Ru5Ni3 in C2/m by DFT-r2SCAN => density of states within about 0.4 eV of the Fermi level 1.223 states/eV per atom
Al₃AuRh₂Zr₃ in P6̄2m, neutral N interstitial (Nᵢ), periodic cell with 27 atoms by DFT-HSE06 (remark: doubtful: the average over energy may be far from the value at the Fermi level itself, and can even change the other way) => density of states within about 0.4 eV of the Fermi level 0.265 states/eV per atom